First-principles data

tetragonal MnCo₄Ni₃ (P4̄m2, No. 115), under biaxial strain of +1.6% in the (100) plane by RPBE → mean density of states in a window of roughly ±0.2 eV centred on E_F 1.078 states/eV per atom, spin polarization near the Fermi level -45.35 %, largest local magnetic moment (spin contribution) 2.962 μ_B
orthorhombic TiMo (Cmmm, No. 65) by LDA → mean density of states in a window of roughly ±0.2 eV centred on E_F 1.080 states/eV per atom, average Fermi velocity 4.897 10⁵ m/s
Sc2Ta2Al3 (P6/mmm), +1% biaxial strain in the (0001) plane by PBEsol → mean density of states in a window of roughly ±0.2 eV centred on E_F 0.589 states/eV per atom, E_strained − E_unstrained 2.880 meV/atom, average in-plane stress (tensile positive) 2.731 GPa
YGa2 (P6/mmm), +3% uniaxial strain along [0001], other dimensions held by r2SCAN → mean density of states in a window of roughly ±0.2 eV centred on E_F 0.365 states/eV per atom, average Fermi velocity 6.794 10⁵ m/s, E_strained − E_unstrained 7.174 meV/atom
tetragonal TiVO₄ (I4̄m2, No. 119) by PBE → mean density of states in a window of roughly ±0.2 eV centred on E_F 0.479 states/eV per atom, spin polarization near the Fermi level 91.90 %, largest local magnetic moment (spin contribution) 1.041 μ_B
rhombohedral BiGaN₂ (R3̄m, No. 166) by revPBE → mean density of states in a window of roughly ±0.2 eV centred on E_F 0.059 states/eV per atom
TaNb (P4/nmm) by PBE → mean density of states in a window of roughly ±0.2 eV centred on E_F 1.467 states/eV per atom
TaHf3C3Sn (P3m1), at 6 GPa by LAK → mean density of states in a window of roughly ±0.2 eV centred on E_F 0.391 states/eV per atom
tetragonal SrAg₂Sn₂ (I4/mmm, No. 139) by r2SCAN → mean density of states in a window of roughly ±0.2 eV centred on E_F 0.295 states/eV per atom
hexagonal WReS₂Se₂ (P6̄m2, No. 187), (0001)-plane biaxial strain: +2.25%, cell clamped out of plane by r2SCAN+D3(BJ) → mean density of states in a window of roughly ±0.2 eV centred on E_F 0.624 states/eV per atom, E_strained − E_unstrained 10.19 meV/atom, average in-plane stress (tensile positive) 3.179 GPa
Cs3Sb (P63/mmc) by PBEsol (remark: doubtful) → mean density of states in a window of roughly ±0.2 eV centred on E_F 0.176 states/eV per atom
hexagonal CoCuGa₆ (P6̄m2, No. 187) by PBE (remark: doubtful) → mean density of states in a window of roughly ±0.2 eV centred on E_F 0.428 states/eV per atom
tetragonal Hg₂ZnN₂ (I4/mmm, No. 139) by r2SCAN → mean density of states in a window of roughly ±0.2 eV centred on E_F 0.229 states/eV per atom
rhombohedral AsMn₂SbO₆ (R3m, No. 160) by PBE → mean density of states in a window of roughly ±0.2 eV centred on E_F 0.149 states/eV per atom, spin polarization near the Fermi level 100 %, largest local magnetic moment (spin contribution) 3.734 μ_B
cubic Si₇C (P4̄3m, No. 215), under biaxial strain of +1.6% in the (111) plane by r2SCAN → mean density of states in a window of roughly ±0.2 eV centred on E_F 0.033 states/eV per atom
tetragonal TiInP₂ (P4/mmm, No. 123) by r2SCAN → mean density of states in a window of roughly ±0.2 eV centred on E_F 0.526 states/eV per atom, average Fermi velocity 5.102 10⁵ m/s
orthorhombic Ti₂CSi (Pmmn, No. 59), under an applied pressure of 12 GPa by PBEsol → mean density of states in a window of roughly ±0.2 eV centred on E_F 0.360 states/eV per atom
tetragonal Fe₂Co₃Ni₃ (P4̄m2, No. 115) by PBEsol → mean density of states in a window of roughly ±0.2 eV centred on E_F 0.741 states/eV per atom, spin polarization near the Fermi level -58.13 %, largest local magnetic moment (spin contribution) 2.710 μ_B
tetragonal CoAgAl₂ (P4/mmm, No. 123), in the CoCuAl₂ lattice by r2SCAN+rVV10 → mean density of states in a window of roughly ±0.2 eV centred on E_F 0.229 states/eV per atom, average Fermi velocity 8.914 10⁵ m/s, spin polarization near the Fermi level 8.93 %, largest local magnetic moment (spin contribution) 0.746 μ_B
tetragonal IrCoAl₂ (P4/mmm, No. 123), +2% axial strain along [110] at fixed cross-section by PBE → mean density of states in a window of roughly ±0.2 eV centred on E_F 0.246 states/eV per atom, average Fermi velocity 5.145 10⁵ m/s, spin polarization near the Fermi level 32.81 %, largest local magnetic moment (spin contribution) 0.399 μ_B
B2 ruthenium monoaluminide by r2SCAN → mean density of states in a window of roughly ±0.2 eV centred on E_F 0.757 states/eV per atom, average Fermi velocity 5.731 10⁵ m/s
monoclinic PtPd₂NiSi₄ (Pm, No. 6), under biaxial strain of -1.5% in the (001) plane by PBE → mean density of states in a window of roughly ±0.2 eV centred on E_F 0.325 states/eV per atom, E_strained − E_unstrained 4.657 meV/atom, average in-plane stress (tensile positive) -3.486 GPa
orthorhombic Ti₅NiBSi₂ (Amm2, No. 38), under biaxial strain of +1% in the (001) plane by LDA → mean density of states in a window of roughly ±0.2 eV centred on E_F 0.952 states/eV per atom
orthorhombic Ta₂VTiSi₄ (Pmm2, No. 25), [010]–[001] shear strain: +4.5% by WC → mean density of states in a window of roughly ±0.2 eV centred on E_F 0.479 states/eV per atom